Simulation summary

1. a-Si$_{3}$N$_{4}$ slab terminated by NH$_{2}$ (4.3 nm⁻²) and NH (4.3 nm⁻²), reaction C11H19O2* + H2 → Hthd + H* at a full inhibitor layer of 2,2,6,6-tetramethyl-3,5-heptanedione (enol) (bound by Hthd + NH2* → C11H19O2* + NH3; 1.7 per nm²), 1.16 nm² cell: HSE06-D3(BJ)//r²SCAN+rVV10 (remark: r2SCAN+rVV10 missed its lab check on layers' densities and losses; crowded by its periodic images; its edge-sharing tetrahedra may be unusually reactive; one patch of a glass that a learned potential made; the slab has a lower form) transition-state level, with the zero of energy at the separated reactants 1.84 eV, maximum barrier from a local minimum on the reaction path 1.72 eV
2. amorphous HfO$_{2}$ with 6.7 OH/nm², reaction Ru(tmm)(CO)3 → Ru(tmm)(CO)2* + CO (Ru(tmm)(CO)3 = tricarbonyl(trimethylenemethane)ruthenium) at a full inhibitor layer of butylphosphonic acid (bound by BuPO3H2 + OH* → PC4H10O3* + H2O; 3.3 per nm²), 1.19 nm² cell: rev-vdW-DF2//r²SCAN+rVV10 (remark: not checked against measurements; a higher saddle may lie on the way; an unconfirmed saddle; one patch of a glass that a learned potential made) transition-state level, with the zero of energy at the separated reactants 2.83 eV, ΔE‡ (from the adsorbed state) 3.36 eV, inhibitor-induced shift in transition-state energy (inhibited minus uninhibited surface, each at its best site) 1.94 eV
3. non-crystalline Al$_{2}$O$_{3}$, reaction Al-O + HF → Al-F + H-O of one molecule with one Al-O bond, at one 1.85 Å bond picked for a low transition state, with the attacked Al bonded to 5 O, and the leaving O to 3 Al at angles of 92° and 145° to the bond: rev-vdW-DF2 on r²SCAN+rVV10 geometries (remark: barely checked against measurements; a learned potential made the glass; probably about 0.2 eV too low, to judge by coupled cluster on molecules; the search is unsure in glasses with a metal; the attacked bond doesn't fully break) E$_{TS}$ (vs. free gas + empty glass) -0.30 eV, ΔE‡ relative to the molecule's lowest minimum beside the bond 0.08 eV
4. Cu$_{2}$O(100) with 5.6 bridging OH/nm² (model of native copper oxide), reaction O-H* + RuO4 → O* and (RuO4·H)*, 1.43 nm² cell: optB88-vdW//r²SCAN+rVV10 (remark: r2SCAN+rVV10 missed its lab check on barriers) transition-state level, with the zero of energy at the separated reactants -1.02 eV
5. amorphous SiO$_{2}$ with 4.1 OH/nm², reaction O-H* + MoCl5 → O-MoCl4* + HCl at a full inhibitor layer of methanesulfonic acid (bound by MeSO3H + OH* → CH3SO3* + H2O; 3.4 per nm²), 1.45 nm² cell: HSE06-D3(BJ)//r²SCAN+rVV10 (remark: not checked against measurements; a higher saddle may lie on the way; one patch of a glass that a learned potential made; the slab has a lower form) transition-state level, with the zero of energy at the separated reactants 2.03 eV, ΔE‡ (from the adsorbed state) 2.85 eV, inhibitor-induced shift in transition-state energy (inhibited minus uninhibited surface, each at its best site) 2.54 eV
6. W (110), bare, reaction SiH2(NEt2)2 → SiH(NEt2)2* + H* (SiH2(NEt2)2 = bis(diethylamino)silane) at a full inhibitor layer of aniline (bound by aniline → C6H6N* + ½ H2; 2.0 per nm²), 1.48 nm² cell: rev-vdW-DF2//r²SCAN+rVV10 (remark: not checked against measurements; from a constrained structure, not a true saddle) transition-state level, with the zero of energy at the separated reactants -1.83 eV, inhibitor-induced shift in transition-state energy (inhibited minus uninhibited surface, each at its best site) 1.57 eV
7. Co (0001), bare, reaction Hf(NMe2)4 → Hf(NMe2)3* + NMe2* (Hf(NMe2)4 = tetrakis(dimethylamido)hafnium) at a full inhibitor layer of (dimethylamino)trimethylsilane (bound by SiMe3(NMe2) → SiC5H14N* + ½ H2; 2.0 per nm²), less one molecule per cell,, 1.47 nm² cell: optB88-vdW//r²SCAN+rVV10 (remark: not checked against measurements; an unconfirmed saddle; the inhibitors move aside, over an unknown barrier) transition-state level, with the zero of energy at the separated reactants -1.53 eV
8. mono-H-terminated Si(111), one H per top-layer Si, etch step (*Si)GeBr3 + Br(g) → *Si• + GeBr4(g) (Br• breaking the last Ge-Si back bond, from the Ge side), 1.15 nm² cell: rev-vdW-DF2//r²SCAN+rVV10 (remark: r2SCAN+rVV10 missed its lab check on barriers; a barrierless path may exist; semilocal DFT tends to lower or remove radicals' barriers; the saddle covers only a later part of the step; without the halogen atom's spin-orbit coupling) relative energy of the transition state, with the separated reactants as zero -0.26 eV
9. Ru (0001), bare, reaction Ta(NMe2)5 → C10H29N5Ta* + H* (by C-H scission; Ta(NMe2)5 = pentakis(dimethylamido)tantalum) at a full inhibitor layer of acetylacetone (enol) (bound by Hacac → C5H7O2* + ½ H2; 2.5 per nm²), 1.57 nm² cell: r²SCAN+rVV10 (remark: not checked against measurements) transition-state level, with the zero of energy at the separated reactants 0.20 eV, ΔE‡ (from the adsorbed state) 1.27 eV, inhibitor-induced shift in transition-state energy (inhibited minus uninhibited surface, each at its best site) 2.34 eV
10. clean TiN (100) facet, reaction RuO4 → RuO3* + O* at a full inhibitor layer of pivalic acid (bound by tBuCOOH → C5H9O2* + ½ H2; 3.9 per nm²), 1.78 nm² cell: optB88-vdW//r²SCAN+rVV10 (remark: not checked against measurements; from a constrained structure, not a true saddle; the reference layer relaxed to a lower form; the top may be a constrained point on the way into the layer) transition-state level, with the zero of energy at the separated reactants 0.48 eV, inhibitor-induced shift in transition-state energy (inhibited minus uninhibited surface, each at its best site) 6.55 eV
11. amorphous organosilicate dielectric (SiCOH) with a CH$_{2}$ bridge fraction of 0.25 (model composition Si$_{32}$C$_{16}$O$_{48}$H$_{32}$), reaction Si-C + HF → Si-F + H-C of one molecule with one Si-C bond, at one 1.86 Å bond picked as typical, with the attacked Si bonded to 2 O and 2 C, and the leaving C to 2 H and 2 Si at angles of 108°, 110° and 118° to the bond: r²SCAN on r²SCAN+rVV10 geometries (remark: barely checked against measurements; the glass is a bond-switching model; probably about 0.2 eV too low, to judge by coupled cluster on molecules) E$_{TS}$ (vs. free gas + empty glass) 1.63 eV, ΔE‡ relative to the molecule's lowest minimum beside the bond 2.06 eV
12. organosilicate glass (SiCOH) with one methyl group to each Si (modelled as Si22C22O33H66), reaction Si-O + H2 → Si-H + H-O of one molecule with one Si-O bond, mean over 3 typical bonds: PBE0-D3(BJ) on r²SCAN+rVV10 geometries (remark: barely checked against measurements; the glass is a bond-switching model; probably about 0.2 eV too low, to judge by coupled cluster on molecules) E$_{TS}$ (vs. free gas + empty glass) 2.65 eV, ΔE‡ relative to the molecule's lowest minimum beside the bond 2.61 eV
13. amorphous Ta$_{2}$O$_{5}$ with 4.7 OH/nm², reaction O-H* + MoCl5 → O-MoCl4* + HCl at a full inhibitor layer of (dimethylamino)trimethylsilane (bound by SiMe3(NMe2) + H* → SiC3H9* + C2H7N; 3.9 per nm²), 1.27 nm² cell: HSE06-D3(BJ)//r²SCAN+rVV10 (remark: not checked against measurements; a surface atom is drawn up, over an unknown barrier; from a constrained structure, not a true saddle; one patch of a glass that a learned potential made; the slab has a lower form) transition-state level, with the zero of energy at the separated reactants 3.59 eV, ΔE‡ (from the adsorbed state) 4.24 eV, inhibitor-induced shift in transition-state energy (inhibited minus uninhibited surface, each at its best site) 6.04 eV
14. Cu (111), bare, reaction HfCp(NMe2)3 → Hf(C5H5)(NMe2)2* + NMe2* (HfCp(NMe2)3 = (cyclopentadienyl)tris(dimethylamido)hafnium) at a full inhibitor layer of acetylacetone (enol) (bound by Hacac → C5H7O2* + ½ H2; 2.7 per nm²), less one molecule per cell,, 1.48 nm² cell: r²SCAN+rVV10 (remark: not checked against measurements; an unconfirmed saddle; the inhibitors move aside, over an unknown barrier) transition-state level, with the zero of energy at the separated reactants 0.04 eV, ΔE‡ (from the adsorbed state) 1.18 eV, inhibitor-induced shift in transition-state energy (inhibited minus uninhibited surface, each at its best site) 0.81 eV
15. amorphous TiO2 with 4.1 OH per nm², reaction O-[C5H13O2Si]* + MoCl5 → O-MoCl4* + [C5H13O2Si]Cl at a full inhibitor layer of trimethoxy(propyl)silane (bound by Si(nPr)(OMe)3 + H* → SiC5H13O2* + CH4O; 2.0 per nm²), 1.46 nm² cell: r²SCAN+rVV10 (remark: not checked against measurements; an unconfirmed saddle; one patch of a glass that a learned potential made) transition-state level, with the zero of energy at the separated reactants 0.69 eV, ΔE‡ (from the adsorbed state) 1.48 eV
16. non-crystalline Si$_{4}$O$_{5}$N$_{2}$, reaction Si-N + HF → Si-F + H-N of one molecule with one Si-N bond, at one 1.71 Å bond picked as typical, with the attacked Si bonded to 1 O and 3 N, and the leaving N to 3 Si at angles of 113° and 119° to the bond: PBE0-D3(BJ) on r²SCAN+rVV10 geometries (remark: barely checked against measurements; a learned potential made the glass; probably about 0.2 eV too low, to judge by coupled cluster on molecules; the attacked bond doesn't fully break) E$_{TS}$ (vs. free gas + empty glass) 1.16 eV, ΔE‡ relative to the molecule's lowest minimum beside the bond 1.58 eV